DFT results

[r²SCAN] hexagonal La2O3 (P-3m1), Y on La's site next to a vacancy of O, charge -2, on the O site with 6 La at 2.73 Å (remark: such values missed their lab check, which had only other elements): ΔEB(La 3d) w.r.t. perfect bulk (initial-state approx., 1 atom, 3.0 Å from defect center) = -0.31 eV, initial-state La 3d core-level binding-energy shift relative to the perfect crystal (single atom 3.1 Å from the defect center, lower value of the 2 inequivalent sites at that distance) = -0.48 eV, initial-state chemical shift of the lanthanum 3d binding energy, referenced to the perfect lattice, for the atom with the higher value of 2 distinct kinds lying 3.1 Å from the centre of the defect = -0.28 eV, ΔEB(La 3d) w.r.t. perfect bulk (initial-state approx., 1 atom, 3.2 Å from defect center) = -0.33 eV, ΔEB(La 3d) w.r.t. perfect bulk (initial-state approx., 1 atom, 4.2 Å from defect center) = -0.30 eV, initial-state La 3d core-level binding-energy shift relative to the perfect crystal (single atom 4.3 Å from the defect center, lower value of the 2 inequivalent sites at that distance) = -0.39 eV